Simulation summary

Task: estimate the HSE06 result for MgPb3SnTe5 (space group R3m).
Answer: calculated band gap 0.86 eV

Task: estimate the PET-MAD-S 1.6 (machine-learned potential) result for WC-type HfS (space group P-6m2) (-1.2% biaxial strain in the (11-20) plane).
Answer: volume 16.8 Å³ per atom

Q: What does r2SCAN+D3(BJ) give for TiPtS3Te (space group P3m1)?
A: The volume is 21.0 Å³ per atom.

Task: estimate the PBEsol result for CaSn2Se3 (space group Immm) (under +1.5% shear between [001] and [010]) (remark: doubtful).
Answer: mean electronic relative permittivity 19.64 and long-wavelength refractive index (mean over directions) 4.432

Q: What does MACE-MPA-0 (machine-learned potential) give for CaCdOSe (space group P63mc)?
A: The bulk modulus is 59 GPa.

Task: estimate the PBEsol result for YTaN2O (space group Ima2).
Answer: density 8.533 g/cm³, mean distance to the nearest neighbour 2.069 Å, lattice constant a 7.764 Å, lattice constant b 5.584 Å, lattice constant c 5.635 Å and mean distance from the Y site to its 5 nearest neighbours 2.350 Å

Task: estimate the PBEsol result for VO3 (space group P6322).
Answer: calculated band gap 0.00 eV

Q: What does rVV10 give for H4GeNCl3 (space group R3) (at 0.5 GPa) (remark: doubtful: it relaxed to a cell whose proportions differ from the given one's by over 8%)?
A: The volume is 16.7 Å³ per atom.

Task: estimate the r2SCAN result for Ti4CN2O (space group P2/m).
Answer: density of states within about 0.2 eV of the Fermi level 0.369 states/eV per atom

Task: estimate the PBEsol result for SiO2 (space group P6322) (under +3.38% shear between [11-20] and [1-100]).
Answer: lowest optical phonon at the zone centre (negative if imaginary) 14.81 cm⁻¹ and long-wavelength refractive index (mean over directions) 1.478
In the lab, unstrained SiO2 (quartz, P3121) shows a refractive index of 1.553 (at 589.3 nm, 293 K).

Q: What does PBEsol give for Sn3Si5 (space group I-42m)?
A: The hole mass (harmonic mean over directions) is 0.134 m_e, the shear modulus (Hill average) is 42.54 GPa, the Young's modulus (Hill average) is 105.8 GPa, the elastic constant C11 is 110.1 GPa and the elastic constant C12 is 47.47 GPa.

Task: estimate the PET-OMAD-S (machine-learned potential) result for In4As3Sb (space group P-4m2).
Answer: volume 29.8 Å³ per atom

Task: estimate the r2SCAN result for InAs (space group P42/mnm).
Answer: lattice constant a 7.452 Å, lattice constant c 4.329 Å, density 5.243 g/cm³, mean distance to the nearest neighbour 2.627 Å and mean distance from In to its 4 nearest neighbours 2.650 Å
Measurements on InAs (cubic, F-43m) find a density of 5.667 g/cm³ (300 K).

Task: estimate the HSE06 result for CaAuAs (space group P-6m2) (remark: doubtful: it includes the strain energy of another functional's geometry).
Answer: energy relative to the P63mc structure 42.57 meV/atom

Q: What does PBEsol give for RhAg2Zn4 (space group I4/mmm)?
A: The volume is 15.7 Å³ per atom.

Q: What does BEEF-vdW give for TiNbGe2As2 (space group P4mm)?
A: The calculated band gap is 0.00 eV.

Task: estimate the CHGNet 0.3.0 (machine-learned potential) result for magnetite (Fe3O4) (space group Fd-3m) (P = 15 GPa).
Answer: lowest optical phonon at the zone centre (negative if imaginary) -917.9 cm⁻¹

Q: What does PBEsol give for LiSmS2 (space group R-3m) (+3.38% shear strain between [0001] and [11-20])?
A: The net moment is 1.25 μB per atom.

Q: What does r2SCAN+rVV10 give for PbHgS2 (space group P21/m) (lattice parameters set to PbSnS2 values)?
A: The mean distance to the nearest neighbour is 2.665 Å and the mean distance from the Hg site to its 3 nearest neighbours is 2.600 Å.

Q: What does PET-OMAD-S (machine-learned potential) give for LuNiSiN (space group P4/nmm)?
A: The bulk modulus is 147 GPa.

Task: estimate the PBEsol result for AgMg2GaS4 (space group I-42m).
Answer: static permittivity 7.9

Task: estimate the HSE06 result for ZrPtZn (space group P-62m).
Answer: energy of formation -0.94 eV per atom

Task: estimate the PET-OMat-S (machine-learned potential) result for Rb2CuBi (space group Cmcm).
Answer: shear modulus (Hill average) 5.60 GPa, Young's modulus (Hill average) 14.81 GPa, Poisson's ratio (Hill average) 0.322, longitudinal speed of sound in a polycrystal 2.125 km/s, transverse speed of sound in a polycrystal 1.090 km/s and elastic Debye temperature 107.1 K

Task: estimate the MACE-MPA-0 (machine-learned potential) result for MgBeZn2Te4 (space group R3m) (-1.6% isotropic strain within the (10-10) plane).
Answer: lowest optical phonon at the zone centre (negative if imaginary) 32.13 cm⁻¹

Task: estimate the HSE12 result for LaSc3S4 (space group Pm-3m) (-0.75% isotropic strain within the (001) plane) (remark: without LO-TO splitting).
Answer: top optical phonon 404 cm⁻¹

Q: What does r2SCAN give for HfRuIr6 (space group P4/mmm)?
A: The density of states within about 0.2 eV of the Fermi level is 0.772 states/eV per atom.

Q: What does MACE-MPA-0 (machine-learned potential) give for Hf3Mg2 (space group R-3m) (remark: without LO-TO splitting)?
A: The top optical phonon is 295 cm⁻¹.

Task: estimate the r2SCAN result for TiAs (space group P-6m2) (-2% biaxial strain in the (0001) plane).
Answer: net moment 0.44 μB per atom

Q: What does HSE06 give for HfOsIrAl (space group F-43m)?
A: The calculated smallest direct gap is 1.112 eV.

Task: estimate the r2SCAN result for Sn3TaC (space group Pm-3m).
Answer: lowest optical phonon at the zone centre (negative if imaginary) -51.65 cm⁻¹

Task: estimate the r2SCAN result for KTlPb2Br6 (space group R3).
Answer: hole mass (harmonic mean over directions) 0.430 m_e

Q: What does PBEsol give for InAl2P3 (space group Imm2) (remark: without LO-TO splitting)?
A: The top optical phonon is 438 cm⁻¹.